Crystal  Symmetry  System  Method  Remark  Result
P63mc GaN containing 2.7×10²¹ cm⁻³ of O_N substitutional defects (6.25% of N sites)  -  periodic charge-neutral doping, pristine r2SCAN lattice constants, SOC not included  DFT-r2SCAN  the same calculation in HSE06 missed its lab check  conductivity effective mass along c (pristine host, rigid-band model, same electron density) 0.593 m0; optical mass tensor component normal to c for undoped host bands rigidly filled to the same electron density 0.663 m0
amorphous indium gallium zinc oxide with an atomic ratio of In:Ga:Zn = 2:1:3  -  O atom (bonded to 1 In and 3 Zn at 1.92 to 2.18 Å), quenched sample no. 2, free of defects  DFT-r2SCAN  such values missed their lab check; a learned potential made the glass; the sign means little, as η is near 1  ¹⁷O NMR quadrupolar coupling parameter C_Q 3.03 MHz; electric-field-gradient (EFG) asymmetry η 0.98
Al3Nb  I4/mmm  Co on Al's site, the 2b Al site, D022 structure  DFT-r2SCAN  -  defect relaxation volume (256-site supercell) -1.5 Å^3; d_min(defect–Nb) 2.72 Å; Q_Bader(Co), defect atom -0.56 e; Co defect site moment along the supercell's total magnetic moment 1.85 μB
model of the nitrided SiO2–4H-SiC(11-20) interface  -  N atom (bonded to 3 Si at 1.76 to 1.79 Å; 1.8 Å from the defect's centre; 0.9 Å into the 4H-SiC from the interface) at a Si dangling bond (backed by two C and one N) (charge 0; spin moment 1 μB; 0.7 Å into the 4H-SiC from the interface) in a stack  r²SCAN ΔSCF on HSE06 geometries  atoms' shifts narrowly missed their lab check; one small model of the interface; the mean of any spin-split line  N 1s binding energy relative to the 4H-SiC valence band maximum, calibrated to one measured line 396.42 eV
corundum-type Ga2O3  -  point defect Ni(Ga), growth conditions chosen to minimise the dopant's formation energy, chemical potentials of -1.69 eV (Ni) and -3.53 eV (Ga) referenced to the elements  r²SCAN with HSE06 band edges  not checked against measurements  defect formation energy at the valence band maximum (q = +2) -0.24 eV; defect formation energy at the valence band maximum (q = +1) -0.85 eV; defect formation energy at the valence band maximum (q = 0) 1.12 eV; defect formation energy at the valence band maximum (q = -1) 3.44 eV; formation energy ΔE_f with the Fermi level at the center of the bandgap 1.12 eV
N2/W(110)  -  -  r²SCAN+rVV10//rev-vdW-DF2  the same calculation in rev-vdW-DF2 missed its lab check  surface binding energy of the adsorbate, E_b (negative if bound) -2.02 eV; energy of formation from NH3(g) and H2(g) -0.03 eV
As diffusion along the Σ5(310)[001] STGB in fcc Cu  -  -  DFT-r2SCAN  this method missed its lab check  ΔE_seg (reference: most stable solute site in bulk Cu, negative = segregation favored) -0.65 eV
the gas-phase dissociative electron attachment e⁻ + RuCl2Br2 → RuCl2Br⁻ + Br  -  -  ωB97M-V//ωB97X-D3(BJ)  not checked against measurements  minimum energy thermochemically required for the reaction at 0 K -2.05 eV
Pb2ZrTiO6  No. 160  point defect Nb(Zr), chemical potentials referenced to the elemental phases  DFT-HSE06  a hybrid suits this metal reservoir poorly; not checked against measurements  formation energy ΔE_f with the Fermi level at the center of the bandgap 1.36 eV; stable charge state q at midgap E_F 1 e; defect formation energy at the valence band maximum (q = +1) -0.60 eV; defect formation energy at the valence band maximum (q = 0) 2.63 eV; defect formation energy at the valence band maximum (q = -1) 6.04 eV
monoclinic HfO2  -  V(O)-Mg(Hf) pair, charge -1, spin 1/2, on the O site with 3 Hf at a mean 2.08 Å, about C1 symmetry, nucleus: O with 3 Hf at 2.05 to 2.11 Å, 2.11 Å from the atom with the most spin  r²SCAN on HSE06 geometries  -  eQV_zz/h at the ¹⁷O nucleus -1.14 MHz; net spin within the atom's Voronoi cell 0.056 electrons
gaseous In(acnac)  -  acnac: 4-methylamino-3-penten-2-onato  ωB97M-V//PBE0-D3(BJ)  -  ground-spin-state multiplicity 1
(0001) face of 4H-SiC with every outermost silicon atom terminated by a single OH  -  etch step (*C)3Si(OH) + HF(g) → (*C)3SiF + H2O(g) (HF replacing OH), lateral cell size: 0.98 nm²  transition-state theory on RPBE//r²SCAN+rVV10  r2SCAN+rVV10 missed its lab check on barriers; on the hexagonally stacked one of this polytype's two terraces  log10 of the elementary-step rate per free surface site in s⁻¹ from the gas at p = 1 Torr and T = 25 °C -29.2; log10 of the elementary-step rate per free surface site in s⁻¹ from the gas at p = 1 Torr and T = 250 °C -15.8; log10 of the elementary-step rate per free surface site in s⁻¹ from the gas at p = 1 Torr and T = 600 °C -8.7; log10 of the rate constant in s⁻¹ for reaction from the adsorbed state at 25 °C -21.2
the gas-phase dissociative electron attachment e⁻ + WCl5(OH) → WCl4(OH) + Cl⁻  -  -  r²SCAN-D4//ωB97X-D3(BJ)  not checked against measurements  minimum energy thermochemically required for the reaction at 0 K -1.13 eV
step c-[CCHCHCHCHCH](ad) → c-[CCCHCHCHCH](ad) + H(ad) on the Si-terminated (112) facet of tetragonal-phase WSi2  -  -  RPBE//rev-vdW-DF2  not checked against measurements  reaction energy with each species adsorbed separately 0.40 eV
Y11Ni4In9  Cmmm  r2SCAN structure, axes c < a < b  PBEsol + Boltzmann transport with a constant mean free path  not checked against measurements  [ρ(B) − ρ(0)]/ρ(0) (orbital, B ⊥ J, mean of three axes, Bλ = 100 T nm) 4.8 %; [ρ(B) − ρ(0)]/ρ(0) (orbital, B ⊥ J, mean of three axes, Bλ = 1000 T nm) 100 %; longitudinal orbital MR ratio [ρ(B) − ρ(0)]/ρ(0) at Bℓ = 100 T nm, three-axis mean 2.1 %; longitudinal orbital MR ratio [ρ(B) − ρ(0)]/ρ(0) at Bℓ = 1000 T nm, three-axis mean 25 %
ScIrGe  No. 62  r2SCAN-relaxed structure, b < a < c  r²SCAN + Boltzmann transport with a constant mean free path  this method missed its lab check; the mean Hall coefficient's sign depends on the scattering that is assumed; the bands' parts of the mean Hall coefficient nearly cancel, so unequal scattering could change even its sign  ordinary Hall coefficient R_0 at 295 K in a weak field parallel to a (negative for electron-like carriers) 15.1 ×10⁻¹⁰ m³/C; weak-field ordinary Hall coefficient at 295 K with the magnetic field along the b axis 1.32 ×10⁻¹⁰ m³/C; ordinary Hall coefficient R_0 in the low-field limit (T = 295 K, H ∥ c, negative for electrons) -24.6 ×10⁻¹⁰ m³/C; ordinary Hall coefficient R_0 in the weak-field limit at 295 K, averaged over directions (negative for electron-like carriers) -2.75 ×10⁻¹⁰ m³/C